First-principles data

calcium platinum germanide (Ca5PtGe2) (I4/mcm); r²SCAN; interband contribution to ε_2 at 3 eV: 9.5; interband contribution to ε_2 at 5 eV: 6.0
EuHg3 (P63/mmc); r²SCAN; interband contribution to ε_2 at 3 eV: 8.9; interband contribution to ε_2 at 5 eV: 3.8
lanthanum iridium carbide (LaIrC2) (Amm2); r²SCAN; interband contribution to ε_2 at 0.5 eV: 1.3; interband contribution to ε_2 at 0.75 eV: 1.1; interband contribution to ε_2 at 1 eV: 2.4; interband contribution to ε_2 at 1.25 eV: 7.2; interband contribution to ε_2 at 1.5 eV: 10; interband contribution to ε_2 at 2 eV: 17
barium rhodium germanide (BaRhGe) (P21/c); r²SCAN; interband contribution to ε_2 at 0.5 eV: 33; interband contribution to ε_2 at 0.75 eV: 27; interband contribution to ε_2 at 1 eV: 23; interband contribution to ε_2 at 1.25 eV: 18; interband contribution to ε_2 at 1.5 eV: 15; interband contribution to ε_2 at 2 eV: 11